Computed values

Calculations on an In atom (bonded to 6 O, and to O of the surface) of intact adsorbed In(acac)3 on hydroxylated α-Al$_{2}$O$_{3}$(0001) surface with 15.3 bridging OH groups per nm² (adsorbed at an areal density of 0.73/nm²) with PBEsol ΔSCF on r2SCAN+rVV10 geometries (remark: its lab check passed, but had no case like this; its calibration, in a metal, may not carry over) yield an In 3d5/2 binding energy (referenced to the vacuum level of the adsorbate-free surface, calibrated to one measured line) of 449.34 eV. With r2SCAN ΔSCF on r2SCAN+rVV10 geometries, we obtain for a surface In atom (bonded to 5 O, and to N of the adsorbate; 1.1 Å below the adsorbate-free surface's top heavy atom; one of 2 alike) beside the adsorbed product of the step O-H* + Ti(NMe2)4 → O-Ti(NMe2)3* + HNMe2 on surface-hydroxylated bixbyite-structured In$_{2}$O$_{3}$(111) bearing 3.4 bridge-bonded OH per nm² (adsorbed at an areal density of 0.56/nm²) (remark: its lab check passed, but had no case like this; its calibration, in a metal, may not carry over; the product may have lower forms) an In 3d5/2 binding energy (referenced to the vacuum level of the adsorbate-free surface, calibrated to one measured line) of 448.12 eV. Calculations on a surface In atom (bonded to 3 P, and to C of the adsorbate; level with the adsorbate-free surface's top heavy atom) beside the adsorbed product of the step InMe3 → InMe2* + Me* on clean InP(110) (adsorbed at an areal density of 0.68/nm²) with HSE06 ΔSCF on r2SCAN+rVV10 geometries (remark: its lab check passed, but had no case like this; its calibration, in a metal, may not carry over; the product may have lower forms) yield an In 3d5/2 binding energy (referenced to the vacuum level of the adsorbate-free surface, calibrated to one measured line) of 448.79 eV. With PBEsol ΔSCF on r2SCAN+rVV10 geometries, we obtain for a surface In atom (bonded to 3 As, and to 2 O of the adsorbate; 2.4 Å below the adsorbate-free surface's top heavy atom) beside intact adsorbed RuO4 on clean In$_{0.5}$Ga$_{0.5}$As(110) (adsorbed at an areal density of 0.69/nm²) (remark: its lab check passed, but had no case like this; the alloy is an ordered stand-in; its calibration, in a metal, may not carry over; a bond of the surface opens) an In 3d5/2 binding energy (referenced to the vacuum level of the adsorbate-free surface, calibrated to one measured line) of 448.88 eV. With HSE06 ΔSCF on r2SCAN+rVV10 geometries, we obtain for an In atom (in C2H6In; bonded to 2 C, and to O of the surface) of the adsorbed product of the step O-H* + InMe3 → O-InMe2* + CH4 on Si$_{0.5}$Ge$_{0.5}$(100) with every Si–Ge dimer saturated by OH (on Si) and H (on Ge), adjacent dimers in a row oppositely oriented (adsorbed at an areal density of 0.82/nm²) (remark: its lab check passed, but had no case like this; one random arrangement of the alloy; its calibration, in a metal, may not carry over; the product may have lower forms) an In 3d5/2 binding energy (referenced to the vacuum level of the adsorbate-free surface, calibrated to one measured line) of 449.58 eV. Calculations on an In atom (in CH5InN; bonded to N and C, and to 2 O of the surface) of the adsorbed product of the step O-InMe2* + NH3 → O-InMe(NH2)* + CH4 (earlier: InMe3 binds at O-H and loses Me as CH4) on silanol-terminated SiO$_{2}$ (α-cristobalite, (101) face) with 4.9 single ≡Si–OH sites per nm² (adsorbed at an areal density of 0.61/nm²) with PBEsol ΔSCF on r2SCAN+rVV10 geometries (remark: its lab check passed, but had no case like this; its calibration, in a metal, may not carry over; the product may have lower forms) yield an In 3d5/2 binding energy (referenced to the vacuum level of the adsorbate-free surface, calibrated to one measured line) of 451.09 eV. Calculations on an In atom (in C2H6In; bonded to 2 C, and to 2 O of the surface) of the adsorbed product of the step O-H* + InMe3 → O-InMe2* + CH4 on (-111)-oriented monoclinic HfO$_{2}$ after surface hydroxylation (2.3 × 10¹⁴ terminal and 2.3 × 10¹⁴ bridging OH groups/cm²) (adsorbed at an areal density of 0.76/nm²) with r2SCAN ΔSCF on r2SCAN+rVV10 geometries (remark: its lab check passed, but had no case like this; its calibration, in a metal, may not carry over; the product may have lower forms) yield an In 3d5/2 binding energy (referenced to the vacuum level of the adsorbate-free surface, calibrated to one measured line) of 449.58 eV.